Calculations on a neutral Li interstitial defect in zinc-blende Si0.5Sn0.5 (32-atom cell, Sn-rich) with PET-OMat-S (machine-learned potential) yield a formation energy of -0.21 eV.
Measurements on bulk Ir (fcc, Fm-3m) find a band gap of 0 eV (a metal, no gap). Calculations on the (110) facet of fcc iridium (6.8 Å film) with LDA yield a calculated band gap of 0.00 eV.